Calculations on Pt at the Bi position (Pt_Bi) (site 2 of 2) in beta-BiTaO4 (1 in 4) with r2SCAN yield a total magnetization of the cell of 1 μ_B and a maximum local spin moment of 0.443 μ_B.

Calculations on Cu at the Ta position (Cu_Ta) in pyrochlore Ca2Ta2O7 (1 in 8) with PBEsol (remark: doubtful: the cell isn't fully relaxed) yield a total magnetization of the cell of 0.667 μ_B and a maximum local spin moment of 0.192 μ_B.